{"formula": "first transition state in the aqueous oxidation of the Si-H bond of SiH(SiH3)2-H (a cluster model of silicon) by H2O2", "case": "2 further explicit waters, etchant at 1 mol/L, multistep oxidation; at this point: Si-O forms", "xc": "ωB97M-V/SMD//B3LYP-D4", "Wiberg index of the scissile Si–H bond to the leaving group": 0.84, "IAO-derived charge of the silicon center [e]": 0.31, "net atomic charge of the leaving H from IAO population analysis [e]": -0.23, "Wiberg bond order of the Si–O bond being formed": 0.19}
{"formula": "second transition state in the aqueous cleavage of the Si-H bond of Si(SiH3)2F-H (a cluster model of silicon) by acid hydrolysis with H3O⁺", "case": "3 further explicit waters, etchant at 1 mol/L, associative path; at this point: Si-H breaks and 2 H transfers", "xc": "ωB97M-V/SMD//B3LYP-D4", "Wiberg index of the scissile Si–H bond to the leaving group": 0.38, "IAO-derived charge of the silicon center [e]": 0.96, "net atomic charge of the leaving H from IAO population analysis [e]": -0.28}
{"formula": "the fourth transition state in the aqueous cleavage of the Si-H bond of SiF3-H by HF2⁻ with NH4⁺", "case": "3 further explicit waters, etchant at 1 mol/L, its parts already together, associative path; at this point: Si-F forms and H transfer", "xc": "ωB97M-V/SMD//B3LYP-D4", "Wiberg index of the scissile Si–H bond to the leaving group": 0.81, "IAO-derived charge of the silicon center [e]": 1.78, "net atomic charge of the leaving H from IAO population analysis [e]": -0.28, "Wiberg bond order of the Si–F bond being formed": 0.15}
{"formula": "second transition state in the aqueous oxidation of the Si-H bond of Si(SiH3)2F-H (a cluster model of silicon) by peracetic acid with HF", "case": "3 further explicit waters, etchant at 1 mol/L, its parts already together, multistep oxidation; at this point: H-O forms, Si-H breaks, O-O breaks and 2 H transfers", "xc": "ωB97M-V/SMD//B3LYP-D4", "Wiberg index of the scissile Si–H bond to the leaving group": 0.59, "IAO-derived charge of the silicon center [e]": 0.84, "net atomic charge of the leaving H from IAO population analysis [e]": -0.17}